Computed values

Crystal & Symmetry & Case & Method & Remark & Result \\
\hline
TlCl2 & I41/a & - & r²SCAN+rVV10 & - & vib. free energy (50 K) 19 meV atom⁻¹; vib. free energy (100 K) 9 meV atom⁻¹; vib. free energy (200 K) -24 meV atom⁻¹; vib. free energy (298 K) -69 meV atom⁻¹; vib. free energy (600 K) -249 meV atom⁻¹; vib. free energy (1000 K) -548 meV atom⁻¹ \\
Na3GaS3 & P21/c & - & DFT (r2SCAN) & - & first moment of the normalized sodium partial phonon density of states 143 1/cm; first moment of the normalized gallium partial phonon density of states 187 1/cm; first moment of the normalized sulfur partial phonon density of states 209 1/cm \\
NaZn(SO4)F & C2/c & - & DFT (r2SCAN) & - & largest phonon frequency in the Brillouin zone 1193 1/cm; highest zone-centre LO frequency 1193 1/cm \\
GaCrTeO6 & P42nm & T = 300 K & r²SCAN+U & - & ω at 50% κ_ph accumulation 92 1/cm; ω at 90% κ_ph accumulation 187 1/cm \\
tellurium trioxide (TeO3) & Pnma & - & DFT (r2SCAN) & - & first moment of the normalized tellurium partial phonon density of states 261 1/cm; first moment of the normalized oxygen partial phonon density of states 467 1/cm \\
PdTiTeO6 & P-31c & - & DFT (r2SCAN) & - & constant-volume specific heat capacity at 298 K 0.438 J/(g K) \\
Rb3SiF7 & P4/mbm & holes & r²SCAN with spin–orbit coupling & The holes are so heavy that they may hop rather than move in bands, which the calculation assumes & Seebeck coefficient at 300 K and a carrier concentration of 1e+18 cm⁻³ 832 uV/K; Seebeck coefficient at 300 K and a carrier concentration of 1e+19 cm⁻³ 634 uV/K; Seebeck coefficient at 300 K and a carrier concentration of 1e+20 cm⁻³ 435 uV/K; Seebeck coefficient at 300 K and a carrier concentration of 1e+21 cm⁻³ 236 uV/K \\
CaZnO2 & Pna21 & - & DFT (r2SCAN) & - & highest polar LO phonon frequency 614 1/cm \\
Li2MnO2 & P-3m1 & - & r²SCAN+U & - & root-mean-square displacement of Li along one axis at 0 K 0.075 Å; root-mean-square displacement of Mn along one axis at 0 K 0.045 Å; root-mean-square displacement of O along one axis at 0 K 0.057 Å \\
GaAlSb2 & R3m & holes & r²SCAN with spin–orbit coupling & The undoped crystal's own electrons and holes change the coefficient by 10 μV/K or more up to 10¹⁸ per cm³ at 600 K and up to 10¹⁹ at 900 K, and the second set's often at heavier doping and lower temperature too. Those values hang on the gap, and on giving electrons and holes the same relaxation time. r2SCAN usually makes a gap too narrow. HSE06 gives these bands a gap of 0.81 eV & Seebeck coefficient at 300 K and a carrier concentration of 1e+18 cm⁻³ 410 uV/K; Seebeck coefficient at 300 K and a carrier concentration of 1e+19 cm⁻³ 219 uV/K; Seebeck coefficient at 300 K and a carrier concentration of 1e+20 cm⁻³ 77 uV/K; Seebeck coefficient at 300 K and a carrier concentration of 1e+21 cm⁻³ 27 uV/K \\
Dy2V2O7 & Fd-3m & - & r²SCAN+U & 4f levels left out & energy above the hull (EAH) 46 meV atom⁻¹; D_calc 7.17 g/cm³; total magnetic moment without the 4f contribution 2 μB per formula unit \\
AlIrBr6 & C2 & at 300 K & r²SCAN+rVV10 & - & ω at 50% κ_ph accumulation (100 nm grains) 44 1/cm; ω at 90% κ_ph accumulation (100 nm grains) 105 1/cm \\
K6MgO4 & P63mc & - & DFT (r2SCAN) & - & largest squared electromechanical coupling factor for thickness-shear vibration 0.4 %; largest thin-film piezoelectric coefficient e_31,f 0.12 C/m²; maximum piezoelectric energy-harvesting figure of merit (FOM) 0.21 GPa \\
Sr2Ti3O8 & C2/m & holes & r²SCAN with spin–orbit coupling & - & maximum S²σ/τ at 300 K 13 ×10¹⁰ W/(m K² s); maximum S²σ/τ at 600 K 23 ×10¹⁰ W/(m K² s); maximum S²σ/τ at 900 K 27 ×10¹⁰ W/(m K² s) \\
Sn2S3 & P21/m & at 600 K & r²SCAN+rVV10 & - & lattice component of thermal conductivity (κ_l) 1.2 W/(m K); isotopically pure κ_ph 1.2 W/(m K); lattice thermal conductivity at a grain size of 100 nm 1.0 W/(m K); lattice thermal diffusivity 0.72 mm²/s; constant-volume heat capacity 1.68 MJ/(m³ K); heat-capacity-weighted anharmonic phonon linewidth as a percentage of frequency 7.1 \\
Cu2ZnMnTe4 & I-42m & - & r²SCAN+rVV10 & without LO-TO splitting & highest-frequency Γ mode without LO–TO splitting 218 1/cm \\